crystal, system, method, remark, electron barrier with polarization pointing away from the electrode minus that with it pointing toward the electrode [eV]
shorted ferroelectric capacitor whose IrO2(101) electrodes meet the P4mm PbZr0.5Ti0.5O3(001) film with their O planes, "11 cation planes thick, ending in (Zr,Ti)O2, ordered alloy, rutile IrO2 strained to fit the film, abrupt single-domain model", PBEsol on r2SCAN+rVV10 geometries, the same calculation in r2SCAN+rVV10 missed its lab check; the electrode is strained by up to 5.9%; an electrode reconstructed; includes any change in the interface's bonding, 1.04
orthorhombic (Pca2_1) Hf0.5Zr0.5O2(001) ferroelectric capacitor with Ti-terminated TiN(111) electrodes at zero bias, "8 cation planes thick, ordered alloy, rock-salt TiN strained to fit the film, abrupt single-domain model, polarization counted from cubic fluorite, with 1/2 O removed for each outermost cation at its top interface, at the top electrode", PBEsol on r2SCAN+rVV10 geometries, the same calculation in r2SCAN+rVV10 missed its lab check; includes any change in the interface's bonding, 0.59
a shorted capacitor of polar (Pca21) ZrO2 (111) between Ru(0001) electrodes, "6 cation planes thick, hcp Ru strained to fit the film, abrupt single-domain model, polarization counted from cubic fluorite, with 1/2 O added and 1/2 H added for each outermost cation at its top interface, at the top electrode", PBEsol on r2SCAN+rVV10 geometries, the same calculation in r2SCAN+rVV10 missed its lab check; includes any change in the interface's bonding, -0.31
shorted metal-ferroelectric-metal structure of Pca2_1 Hf0.5Zr0.5O2(111) with Ru(0001) as top and bottom electrodes, "6 cation planes thick, ordered alloy, hcp Ru strained to fit the film, abrupt single-domain model, polarization counted from cubic fluorite, with V in place of all the outermost cations and 1/2 O added for each outermost cation at its top interface, at the bottom electrode", spin-polarized r2SCAN+rVV10 on geometries relaxed without spin, the same calculation in r2SCAN+rVV10 missed its lab check; sensitive to spin; includes any change in the interface's bonding, -0.17